We ran DFT (PBEsol) on In substituting for Mg in Mg2GdAg (I4/mmm) (1 in 16) and found that its density of states within about 0.4 eV of the Fermi level is 1.153 states/eV per atom, its net spin moment of the cell is 0.000 μB and its largest spin moment on one atom is 7.163 μB.
When La$_4$RuCu$_3$ (Pmm2, no. 25) is calculated with DFT (r2SCAN), the volume is 25 Å³ per atom.